[r2SCAN+rVV10 with HSE06 band edges] Fm-3m PbS(100) on Pn-3m SiC2N4(100): valence band discontinuity ΔE_v (positive if higher in PbS) = 3.24 eV, conduction band discontinuity ΔE_c (positive if higher in PbS) = -2.02 eV
[r²SCAN] Rb4PuO5 [I4/m]: effective valence band density of states (300 K) = 1.6e+21 cm^-3, valence-band separation E_v1 − E_v2 within the VBM spin channel = 0.00 eV, absolute energy difference between the majority- and minority-spin VBMs = 1.05 eV
[r²SCAN] TiCuAu2 [Pmmn]: V_zz(Au) = 6.42 ×10²¹ V/m², Au-site field-gradient asymmetry parameter = 0.10, magnitude of the Au quadrupole coupling constant = 84.9 MHz, maximum gold nuclear quadrupole resonance (NQR) frequency = 42.5 MHz
[HSE] ullmannite-type IrSbSe, hydrogen in an interstitial position: (−/+) level relative to the valence band maximum = 1.47 eV, (−/+) level's depth below the conduction band minimum = 0.43 eV
[HSE06 with a spin-orbit shift] 2D heterostructure SnSe2/Bi2Te3: computed energy gap of Bi2Te3 = 0.439 eV, computed energy gap of SnSe2 = 1.452 eV
[r2SCAN+rVV10] Rb4AuH2F [P2/m], 197Au Mössbauer spectrum: electric quadrupole splitting at the gold nucleus = 0.47 mm/s, V_zz(Au) = 4.35 ×10²¹ V/m², Au-site field-gradient asymmetry parameter = 0.31
[r²SCAN] CrNi3Pd4 [C2/m]: NN Ni–Pd separation = 2.59 Å, NN Cr–Pd separation = 2.64 Å
[r2SCAN shifted to the HSE06 gap] CsNaPdH2 [I4mm]: α at 589 nm (direct transitions only) = 28 per μm
[r²SCAN] CsPbTa6Cl18 [P-31c]: E_form = -1.61 eV/atom
[r2SCAN+rVV10] ordered RbHg0.5Cd0.5Cl3 [I4/m]: magnitude of the Hg quadrupole coupling constant = 113 MHz, maximum mercury nuclear quadrupole resonance (NQR) frequency = 56.3 MHz
[r2SCAN+rVV10] Ga2CrTe4 [P-3m1]: shear modulus μ = 13.3 GPa, elastic modulus (E) = 35.2 GPa, universal anisotropy index A^U = 1.7
[r²SCAN] IrO2F [Cc]: visible light transmission (VLT) through a 10 nm film = 69 %
[r2SCAN + spin-orbit coupling] YMnIrSi2 [I-4m2]: Mn orbital moment for magnetization along the b axis = 0.057 μB, orbital contribution to the Mn magnetic moment with spins oriented along [1 0 −0.06] = 0.065 μB
[r2SCAN with HSE06 band edges] HfO2 [Pca21], Ta on Hf's site, in the growth that favours it most (remark: further charges may be stable): defect formation energy of the +1 charge state for E_F at the valence band edge = -3.80 eV, defect formation energy of the 0 charge state for E_F at the valence band edge = 0.90 eV, defect formation energy of the -1 charge state for E_F at the valence band edge = 5.91 eV, defect formation energy of the -2 charge state for E_F at the valence band edge = 11.17 eV, defect formation energy of the -3 charge state for E_F at the valence band edge = 16.33 eV
[r2SCAN with HSE06 band edges] Hf3O3N2 [Cmcm], antisite oxygen on the nitrogen sublattice, at the chemical potential limit most favorable to the defect (remark: further charges may be stable): defect formation energy of the +1 charge state for E_F at the valence band edge = -2.53 eV
[r2SCAN + spin-orbit coupling] As2SeS2 [P21/c] (remark: The undoped crystal's own electrons and holes change the coefficient by 10 μV/K or more up to 10¹⁸ per cm³ at 900 K, and the second set's often at heavier doping and lower temperature too. Those values hang on the gap, and on giving electrons and holes the same relaxation time. r2SCAN usually makes a gap too narrow. HSE06 gives these bands a gap of 1.80 eV): largest principal value of the undoped σ/τ tensor at 600 K = 4.4e-05 ×10¹⁸ per Ω m s, largest principal value of the undoped σ/τ tensor at 900 K = 0.0050 ×10¹⁸ per Ω m s, undoped electrical conductivity normalised by relaxation time τ (third principal axis, 600 K) = 1.7e-05 ×10¹⁸ per Ω m s
[r²SCAN] SrIrCu3 [Cmcm], iridium-193 Mössbauer spectra: electric quadrupole splitting at the iridium nucleus = -1.33 mm/s, V_zz(Ir) = -8.08 ×10²¹ V/m², Ir-site field-gradient asymmetry parameter = 0.63
[r²SCAN] MnFeSi4 [P4/mmm]: smallest principal Drude plasma energy ħω_p = 1.80 eV, energy of the lowest plasmon mode = 21.14 eV, hyperbolic window width = 0.00 eV
[r²SCAN] Cu3MnSe4 [I-42m]: second-order elastic constant C66 = 20.0 GPa
[r2SCAN + spin-orbit coupling] ordered BeTe0.75Se0.25 [P-4m2]: n_i(900 K) = 1.3e+14 cm^-3
[r²SCAN] Zr2AuIn [I4/mmm]: magnitude of the Au quadrupole coupling constant = 223 MHz, maximum gold nuclear quadrupole resonance (NQR) frequency = 112 MHz
[r2SCAN+U+rVV10] CuAu2F8 [P-1]: V_zz(Au) = -30.3 ×10²¹ V/m², Au-site field-gradient asymmetry parameter = 0.09
[r2SCAN+rVV10] palladium sulfite [P21/m], T/K = 600: lattice thermal conductivity = 4.1 W/(m·K), k_L (no isotope scattering) = 4.2 W/(m·K), lattice thermal conductivity at a grain size of 100 nm = 3.5 W/(m·K), thermal diffusivity α (lattice only) = 1.6 mm²/s, heat-capacity-weighted mean anharmonic linewidth relative to frequency (%) = 3.7
[HSE] rhombohedral bismuth(III) selenide: a-axis lattice constant = 4.147 Å, c = 31.371 Å [lab value: a = 4.13, c = 28.55 Å]